Calculated properties

- borosilicate glass (BSG) with 4 B atoms per 15 Si atoms (Si30B8O72 cell), reaction B-O + H2O → B-OH + H-O of one molecule with one B-O bond, attack on B in one BO3 unit, breaking a representative 1.37 Å bond to the O that bridges 1 B and 1 Si at 130°: transition-state theory on r²SCAN+rVV10 (remark: not checked against measurements; the glass is a bond-switching model; other bonds change too; may be several orders of magnitude too high; no tunnelling or back reaction) log10 rate coefficient (s⁻¹, molecule already at the bond, 25 °C) -8.1, log10 of the reaction rate per bond in s⁻¹ at 25 °C, in equilibrium with the gas at 1 bar -8.6
- Si(100)-(2×1):H,OH (one of each per dimer, OH at the same end of every dimer in a row), band of the C-H stretch of CH2 bonded to C and N (the higher in wavenumber of 2 such; one mode per cell) at the reacting site after the step O-H* + Hf(NEtMe)4 → O-Hf(NEtMe)3* + HNEtMe, supercell cross-section 1.2 nm²: DFT (PBEsol) (remark: not checked against measurements; the product may have lower forms) IR intensity per cell from the dynamic dipole normal to the surface 0.1 km/mol